{"formula": "CeRuAsN (001) surface", "sg": "P4/nmm, No. 129", "xc": "DFT-r2SCAN", "remark": "on the Ce side of (001), O next to Ce, H to N", "H2O dissociated-state energy with the fragments next to each other (r2SCAN meta-GGA) [eV]": -1.52}
{"formula": "Li12Fe4(HPO4)3(NO3)(PO4)4(OH)", "sg": "P1, No. 1", "xc": "r2SCAN+U", "formation enthalpy [eV atom⁻¹]": -2.17}
{"formula": "La3Ga4", "sg": "R-3, No. 148", "xc": "DFT-r2SCAN", "volumetric mass density [g/cm³]": 6.42, "energy relative to the most stable decomposition products [meV per atom]": 145, "atomization energy per atom [eV atom⁻¹]": 3.91, "D(E_F) [per eV per atom]": 0.70}
{"formula": "La7YNb24O72", "sg": "Cm, No. 8", "xc": "DFT-r2SCAN", "mean atomic volume [Å^3/atom]": 14.0}